* AuCu6 (R-3m), -1.5% uniaxial deformation along [0001], cell otherwise fixed: EAM (force field) E(ε) − E(0) 2.232 meV/atom, axial stress under uniaxial loading (tensile positive) -3.754 GPa